F3 Kr1 [#14] (under an applied pressure of 1 GPa) was studied in HSE06+D3(BJ), where its theoretical electronic band gap equals 4.86 eV.
Pt1 Sn1 Zn1 [#216] was studied in HSE06 hybrid DFT, where its theoretical electronic band gap equals 0.00 eV.
Ag1 Au1 Ge1 O2 [#15] was studied in WC, where its theoretical electronic band gap equals 0.92 eV.
Within SOGGA11, Fe5CoSi2 [P-4m2] is found to have a theoretical electronic band gap of 0.00 eV.